* Be<sub>3</sub>TeSe<sub>2</sub> (space group Cc, no. 9): r²SCAN+rVV10 ΔE<sub>f</sub> -0.76 eV atom⁻¹